Calculated properties

r2SCAN run on MgCd2Sn2Se5 (11-20) in R3m, d_slab = 6.1 Å finished: E_vac − E_CBM = 4.5 eV
HSE12s+SOC run on Sr2HfS4 in Pbam, (100) surface, 18.2 Å film finished: E_vac − E_CBM = 3.3 eV
HSEsol run on TlF, (010) thin film, around 9 angstroms thick, outermost thallium swapped out for indium finished: E_vac − E_CBM = 3.1 eV
MS1 run on Pb2CdSeTe2 (11-20) in P3m1, d_slab = 4.4 Å finished: E_vac − E_CBM = 3.8 eV
HISS run on CoC4N2H4Cl2 in Cmmm, 2D sheet, 2 layers thick finished: E_vac − E_CBM = 3.7 eV
r2SCAN run on In4GaP4As in Imm2, (010) surface, 4.1 Å film finished: E_vac − E_CBM = 3.8 eV
r2SCAN+rVV10 run on Ti3Pt2NiGe3 (11-20) in P3m1, d_slab = 4.1 Å finished: E_vac − E_CBM = 4.1 eV
rVV10 run on NaAlP2Se6 in C2, 2D sheet, 3 layers thick finished: E_vac − E_CBM = 4.4 eV
TM run on KBaHgSb (110) in F-43m, d_slab = 14.4 Å finished: E_vac − E_CBM = 2.4 eV
r2SCAN run on LaPTe (010) in Pnma, d_slab = 4.0 Å finished: E_vac − E_CBM = 4.5 eV
SOGGA run on Ga2AlNP2 (100) in I-4m2, d_slab = 5.5 Å finished: E_vac − E_CBM = 4.8 eV
HSE06 run on CsHg2GaSe4 in I222, (001) surface, 13.7 Å film finished: E_vac − E_CBM = 3.6 eV
PBEsol run on ordered CdS0.2Se0.8 (100) in I-4, d_slab = 9.5 Å finished: E_vac − E_CBM = 4.7 eV
PBEsol run on RbK2I3 (10-10) in P-3m1, d_slab = 13.1 Å finished: E_vac − E_CBM = 2.0 eV
PBEsol run on BeP2 (001) in P41212, d_slab = 17.0 Å finished: E_vac − E_CBM = 4.2 eV
r2SCAN run on Pd2GeO6, neutral vacancy on the O sublattice (next to 3 Pd) in a sheet, 27-atom supercell (remark: doubtful) finished: E_vac − E_CBM = 7.1 eV